Simulation summary

Cd₂CsKP₂ (space group #164), (112̄0) face, 6.6 Å film by DFT-HSE06 => surface energy σ 0.46 J/m^2
WAs2 (space group C2/m, no. 12), Br-for-As substitution (6-fold site), 1-in-24 replacement by r²SCAN+D3(BJ)-ATM => substitution energy E_sub 2.11 eV